Computed values

transition-state theory on PBEsol with r²SCAN+rVV10's prefactor run on Cr adatom on Al(110) (remark: the same calculation in r2SCAN+rVV10 missed its lab check on barriers; the adatom is metastable, as it's lower once it enters or rearranges the surface) finished: k_hop per path along the easiest direction (T = 25 °C) = 71000 s⁻¹, k_hop per path along the easiest direction (T = 100 °C) = 2.5e+06 s⁻¹, k_hop per path along the easiest direction (T = 250 °C) = 1.4e+08 s⁻¹, k_hop per path along the easiest direction (T = 400 °C) = 1.3e+09 s⁻¹
LAK on r²SCAN geometries run on amorphous Ga-Zn oxide (Ga:Zn = 1:1), Zn atom (bonded to 4 O; 3.49 Å from the defect) at an O vacancy with one H 2.5 Å away (charge -1; as H on metal; the missing O was bonded to 1 Ga and 2 Zn; the metals nearest to the vacant site are Ga at 1.6 Å, Zn at 1.7 Å, Zn at 2.2 Å, Ga at 2.9 Å and Ga at 3.3 Å) (remark: such values missed their lab check; a learned potential made the glass; metals trap two of the electrons) finished: zinc-67 quadrupolar coupling C_Q = 23.9 MHz
HSE06 on r²SCAN+rVV10 geometries run on polar Pca2₁ ZrO2 containing Al on 12.5% of cation sites together with compensating O-site vacancies on 3.12% of O sites, (111) film at +2% biaxial strain, one quasi-random Zr28Al4O62 cell (remark: not checked against measurements; the polar phase is strongly distorted) finished: calculated E_gap (counting any defect levels) = 5.4 eV
rev-vdW-DF2 run on a-SiO2 terminated by OH at an areal density of 4.1 nm⁻², band of the Si-O stretch of OH bonded to Si (mixed with the bend of OH bonded to Si; motion of the slab's own bonds; the higher in wavenumber of 2 such; 2 modes per cell) at the reacting site before the step O-H* + (O)2MoCl3* → (O)3MoCl2* + HCl (earlier: MoCl5 binds at O-H and loses Cl as HCl, then the grafted group loses Cl as HCl to another O-H), 1.5 nm² cell (remark: such values missed their lab check in r2SCAN+rVV10; one small patch, and a learned potential made the glass) finished: intensity-weighted average harmonic wavenumber = 899 1/cm
r2SCAN run on an O vacancy near the interface of Al2O3 on Ge(001), 6.0 Å into the amorphous Al2O3 from interface 2, the lower (001) face of Ge against Al2O3, at a site bonded to 3 Al, Fermi level at the VBM of Ge, against O2 molecules (remark: one site in one model; not checked against measurements) finished: ΔE_f, charge state 0 = 6.87 eV
RPBE on rescaled rev-vdW-DF2 geometries run on hydrogen outdiffusion at the molybdenum (111) surface, the most weakly bound atom of an adsorbed layer of 9.7 H atoms/nm² (5 per cell), with the others left on the surface, from its most stable site up to 2.15 Å deep to that on the surface (remark: not checked against measurements) finished: E_a (overall, without ZPE) = 0.26 eV
HSE06 on r²SCAN+rVV10 geometries run on polar orthorhombic (Pca21) HfO2 with Sr on 6.25% of the cation sites and compensating vacancies on 3.12% of the O sites, clamped to the polar phase's (111) plane at +2% biaxial strain, in its own lowest orientation, one quasi-random Hf30Sr2O62 cell (remark: not checked against measurements; the polar phase is strongly distorted; the best-oriented polar phase is strongly distorted) finished: ΔE relative to the polar Pca2_1 film = 0.0 meV per formula unit
r²SCAN+rVV10 run on V adatom on Ru(0001) finished: nearest-neighbor Ru distance at the lowest-energy site = 2.27 Å, elevation above the unadsorbed surface's outermost atom at the energetically lowest site = 1.65 Å, Bader charge in the most favourable adsorption site = 0.85 e, adatom local spin magnetic moment, magnitude, by Hirshfeld analysis at the energetically most favourable site = 0.00 Bohr magnetons